{"compound": "Ba2ZnGe2O7", "space_group": "P-421m", "method": "r2SCAN meta-GGA", "ΔEf [eV per atom]": -2.38}
{"compound": "TiPt6Ga", "space_group": "P4/mmm, tetragonal", "system": "Si_i", "method": "r2SCAN meta-GGA", "remark": "with the framework broken", "binding energy of a single interstitial Si atom [eV]": -1.62}
{"compound": "ordered CdSnSb0.5As1.5", "space_group": "C2, monoclinic", "system": "Ag_i", "method": "a hydrogen-like model (on r²SCAN+rVV10's band mass)", "remark": "a hydrogen-like estimate", "donor level below the CBM [eV]": 0.00, "depth of the defect's deepest level from the nearer band edge [eV]": 0.00}
{"compound": "Sr3SnH2", "space_group": "Cmcm", "method": "HSE06 hybrid DFT", "calculated energy gap [eV]": 0.57}
{"compound": "Sc3TlB", "space_group": "Pm-3m, cubic", "method": "r2SCAN meta-GGA", "ΔEf [eV per atom]": -0.44}
{"compound": "K2CuNbSe4", "space_group": "Fddd, orthorhombic", "method": "DD-RSH-CAM with spin-orbit coupling", "calculated energy gap [eV]": 3.22}
{"compound": "MnSiO3", "space_group": "C2/c, monoclinic", "method": "r²SCAN+U", "elongation ratio of the Wulff shape": 1.256, "flatness of the equilibrium crystal shape": 1.21, "proportion of the equilibrium particle surface occupied by the dominant facet type [%]": 52, "mean specific surface energy of the Wulff polyhedron [J m-2]": 0.97, "formation energy of a 5 nm nanoparticle [eV per atom]": -2.610, "ECS sphericity": 0.88}
{"compound": "bixbyite Y2O3(111) surface", "method": "r²SCAN+U+rVV10", "E_vac − E_VBM [eV]": 5.69}